{"formula": "Ba4GeO3", "sg": "P21/m", "xc": "r2SCAN", "formation enthalpy [eV per atom]": -2.19}
{"formula": "ordered Ga0.5Al0.5N", "sg": "Pna21", "xc": "HSE06", "formation enthalpy [eV per atom]": -1.03}